Computed values

Crystal	System	Method	Remark	Result
the reaction CH3NH2* → CH2NH2* + H* on Co/Si-terminated CoSi2(110)	-	harmonic transition-state theory on r2SCAN+rVV10//rev-vdW-DF2	the same calculation in rev-vdW-DF2 missed its lab check on barriers	log₁₀ of the forward rate constant kf (s⁻¹) at 200 °C 1.9; log₁₀ of the forward rate constant kf (s⁻¹) at 300 °C 3.6; log₁₀ of the forward rate constant kf (s⁻¹) at 400 °C 4.9; common logarithm of the rate constant of the back reaction in s⁻¹ per site, at 300 °C and unit coverages 3.1; log10 of the fraction of gas-phase collisions with the surface that lead to reaction at 300 °C -2.2
reaction Ru(EtCp)(dmpd)* + H* → Ru(EtCp)* + Hdmpd* on Ru(0001) precovered with 10.1 H per nm²	1.59 nm² cell, Hdmpd: 2,4-dimethyl-1,3-pentadiene, dmpd: 2,4-dimethylpentadienyl	harmonic transition-state theory on r2SCAN+rVV10//rev-vdW-DF2	the same calculation in rev-vdW-DF2 missed its lab check on clean surfaces' barriers; the barrier may be too high, as the path starts above the reactants' lowest state; the search may have missed a lower arrangement of the layer; the path may rise further; only an estimate, as no saddle converged; may be too fast, as any rise to the separated fragments isn't counted	log₁₀(k1/s⁻¹), forward step, per site with θ = 1 for each adsorbed reactant, T = 200 °C -0.8; log₁₀(k1/s⁻¹), forward step, per site with θ = 1 for each adsorbed reactant, T = 300 °C 1.7; log₁₀(k1/s⁻¹), forward step, per site with θ = 1 for each adsorbed reactant, T = 400 °C 3.5
the reaction CH3CH(CH3)OH* → CH3CH(CH3)O* + H* on Rh(111)	-	harmonic transition-state theory on optB88-vdW//rev-vdW-DF2	the same calculation in rev-vdW-DF2 missed its lab check on barriers	log₁₀ of the forward rate constant kf (s⁻¹) at 200 °C 6.2; log₁₀ of the forward rate constant kf (s⁻¹) at 300 °C 7.3; log₁₀ of the forward rate constant kf (s⁻¹) at 400 °C 8.1; common logarithm of the rate constant of the back reaction in s⁻¹ per site, at 300 °C and unit coverages 4.6; log10 of the fraction of gas-phase collisions with the surface that lead to reaction at 300 °C -1.8
reaction CH3I(a) → CH3(a) + I(a) on IrSi(011), Si termination, b < a < c axis convention	-	harmonic transition-state theory on rev-vdW-DF2	this method missed its lab check on barriers	log₁₀ of the forward rate constant kf (s⁻¹) at 200 °C 6.9; log₁₀ of the forward rate constant kf (s⁻¹) at 300 °C 7.8; log₁₀ of the forward rate constant kf (s⁻¹) at 400 °C 8.5; common logarithm of the rate constant of the back reaction in s⁻¹ per site, at 300 °C and unit coverages -6.6; log10 of the fraction of gas-phase collisions with the surface that lead to reaction at 300 °C -2.1
surface reaction SiCl4_ads → SiCl3_ads + Cl_ads on tetragonal MoSi2(110) terminated by both Mo and Si atoms	-	harmonic transition-state theory on optB88-vdW//rev-vdW-DF2	the same calculation in rev-vdW-DF2 missed its lab check on barriers; the barrier may be too low, as DFT didn't follow the whole path	log₁₀ of the forward rate constant kf (s⁻¹) at 200 °C 9.5; log₁₀ of the forward rate constant kf (s⁻¹) at 300 °C 10.0; log₁₀ of the forward rate constant kf (s⁻¹) at 400 °C 10.4; common logarithm of the rate constant of the back reaction in s⁻¹ per site, at 300 °C and unit coverages 5.9; log10 of the fraction of gas-phase collisions with the surface that lead to reaction at 300 °C 0.0
the reaction Mo(CH3NCH2)(N(CH3)2)* → Mo(N(CH3)2)* + CH3NCH2* on Mo(110)	-	harmonic transition-state theory on optB88-vdW//rev-vdW-DF2	the same calculation in rev-vdW-DF2 missed its lab check on barriers	log₁₀ of the forward rate constant kf (s⁻¹) at 200 °C 2.9; log₁₀ of the forward rate constant kf (s⁻¹) at 300 °C 4.7; log₁₀ of the forward rate constant kf (s⁻¹) at 400 °C 6.0; common logarithm of the rate constant of the back reaction in s⁻¹ per site, at 300 °C and unit coverages 8.8
the reaction CNH2* → CNH* + H* on Si/Ti-terminated Ti5Si3(0001)	-	harmonic transition-state theory on rev-vdW-DF2	this method missed its lab check on barriers; the program warned about an electronic state; the barrier may be too low, as DFT didn't follow the whole path	log₁₀ of the forward rate constant kf (s⁻¹) at 200 °C 6.6; log₁₀ of the forward rate constant kf (s⁻¹) at 300 °C 7.9; log₁₀ of the forward rate constant kf (s⁻¹) at 400 °C 8.7; common logarithm of the rate constant of the back reaction in s⁻¹ per site, at 300 °C and unit coverages -5.7
the reaction dmap* → CH3CHCH2N(CH3)CH3* + O* on Ni/Si-terminated NiSi(111)	dmap: 1-dimethylamino-2-propoxide	harmonic transition-state theory on rev-vdW-DF2	this method missed its lab check on barriers; further bonds break past the saddle	log₁₀ of the forward rate constant kf (s⁻¹) at 200 °C 3.6; log₁₀ of the forward rate constant kf (s⁻¹) at 300 °C 5.3; log₁₀ of the forward rate constant kf (s⁻¹) at 400 °C 6.5; common logarithm of the rate constant of the back reaction in s⁻¹ per site, at 300 °C and unit coverages -5.6
the reaction Ti(CH3CH(CH3)O)3* → Ti(CH3CH(CH3)O)2* + CH3CH(CH3)O* on Al-terminated γ-TiAl(110)	-	harmonic transition-state theory on rev-vdW-DF2	this method missed its lab check on barriers; the program warned about an electronic state	log₁₀ of the forward rate constant kf (s⁻¹) at 200 °C 2.3; log₁₀ of the forward rate constant kf (s⁻¹) at 300 °C 4.0; log₁₀ of the forward rate constant kf (s⁻¹) at 400 °C 5.2; common logarithm of the rate constant of the back reaction in s⁻¹ per site, at 300 °C and unit coverages 8.4
CCCHCHCC* → CCCHCCC* + H* on Al/Ir-terminated IrAl(110)	-	harmonic transition-state theory on rev-vdW-DF2	this method missed its lab check on barriers; a much lower path may exist	log₁₀ of the forward rate constant kf (s⁻¹) at 200 °C -6.4; log₁₀ of the forward rate constant kf (s⁻¹) at 300 °C -2.8; log₁₀ of the forward rate constant kf (s⁻¹) at 400 °C -0.3; common logarithm of the rate constant of the back reaction in s⁻¹ per site, at 300 °C and unit coverages 2.8
transfer of SiH2 from adsorbed cyclo[C(CH2CH3)(SiH2)CHCHCHCH] to the Ni-terminated δ-Ni2Si(100) surface (axes b < a < c) to leave adsorbed ethylcyclopentadienyl	-	harmonic transition-state theory on rev-vdW-DF2	this method missed its lab check on barriers	log₁₀ of the forward rate constant kf (s⁻¹) at 200 °C 3.8; log₁₀ of the forward rate constant kf (s⁻¹) at 300 °C 5.6; log₁₀ of the forward rate constant kf (s⁻¹) at 400 °C 6.9; common logarithm of the rate constant of the back reaction in s⁻¹ per site, at 300 °C and unit coverages 3.7
the reaction Mo(HBr)(NH2)Br3* → Mo(NH2)Br3* + HBr* on Mo/N-terminated β-Mo2N(001)	-	harmonic transition-state theory on optB88-vdW//rev-vdW-DF2	the same calculation in rev-vdW-DF2 missed its lab check on barriers	log₁₀ of the forward rate constant kf (s⁻¹) at 200 °C 11.4; log₁₀ of the forward rate constant kf (s⁻¹) at 300 °C 11.8; log₁₀ of the forward rate constant kf (s⁻¹) at 400 °C 12.0; common logarithm of the rate constant of the back reaction in s⁻¹ per site, at 300 °C and unit coverages 10.1
CH2OH(a) → CH2(a) + OH(a), TiN(100), N/Ti termination	-	harmonic transition-state theory on RPBE//rev-vdW-DF2	-	log₁₀ of the forward rate constant kf (s⁻¹) at 200 °C 6.5; log₁₀ of the forward rate constant kf (s⁻¹) at 300 °C 7.7; log₁₀ of the forward rate constant kf (s⁻¹) at 400 °C 8.6; common logarithm of the rate constant of the back reaction in s⁻¹ per site, at 300 °C and unit coverages 4.7
step in which adsorbed CH2CHCH2O and adsorbed O react to give adsorbed CH2CHCHO and adsorbed OH on Cu(111)	-	harmonic transition-state theory on r2SCAN+rVV10//rev-vdW-DF2	the same calculation in rev-vdW-DF2 missed its lab check on barriers	log₁₀(k1/s⁻¹), forward step, per site with θ = 1 for each adsorbed reactant, T = 200 °C 4.9; log₁₀(k1/s⁻¹), forward step, per site with θ = 1 for each adsorbed reactant, T = 300 °C 6.2; log₁₀(k1/s⁻¹), forward step, per site with θ = 1 for each adsorbed reactant, T = 400 °C 7.2; common logarithm of the rate constant of the back reaction in s⁻¹ per site, at 300 °C and unit coverages 1.6
elementary step BBB* + * → B2* + B* on NbSi2(10-12) with Si termination	-	harmonic transition-state theory on r2SCAN+rVV10//rev-vdW-DF2	the same calculation in rev-vdW-DF2 missed its lab check on barriers; the surface itself rearranges; the saddle has no imaginary mode on a rigid slab	log₁₀ of the forward rate constant kf (s⁻¹) at 200 °C 7.9; log₁₀ of the forward rate constant kf (s⁻¹) at 300 °C 8.8; log₁₀ of the forward rate constant kf (s⁻¹) at 400 °C 9.4
HCHO(ads) → HCO(ads) + H(ads) on MeCp-covered Ir(111) (1.9 MeCp/nm²)	cell cross-section 1.61 nm^2	harmonic transition-state theory on optB88-vdW//rev-vdW-DF2	the same calculation in rev-vdW-DF2 missed its lab check on clean surfaces' barriers; the saddle is mainly another motion than the bond's breaking	log₁₀ of the forward rate constant kf (s⁻¹) at 200 °C 11.3; log₁₀ of the forward rate constant kf (s⁻¹) at 300 °C 11.5; log₁₀ of the forward rate constant kf (s⁻¹) at 400 °C 11.7; common logarithm of the rate constant of the back reaction in s⁻¹ per site, at 300 °C and unit coverages 5.7